rock-salt zinc oxide by BLYP → energy relative to the P42/mnm structure 227.7 meV/atom